Computed values

Task: estimate the scalar-relativistic Hartree-Fock result for an isolated system of one neutral phosphorus atom and one neutral rubidium atom (different orbitals for different spins, lowest state found) (remark: unlike r2SCAN's).
Answer: difference between the numbers of majority- and minority-spin electrons at 0.9 Å 4